First-principles data

compound, space group, system, theory, remark, result
Mg3BN3 (magnesium boronitride), P4/mmm, -1% (001) biaxial strain, DFT (LDA), -, "energy relative to the unstrained cell 2.255 meV/atom; mean in-plane stress, positive in tension -3.206 GPa"
Y2Mn3CoSi4, P-4m2, -, DFT (r2SCAN), -, magnetic moment 0.70 μB/atom
MnWCr10, P-1, -, DFT (PBEsol), without LO-TO splitting, highest zone-center phonon 350 cm-1
LaCuN3, R-3m, -, MACE-MPA-0 (machine-learned potential), -, formation energy 0.35 eV/atom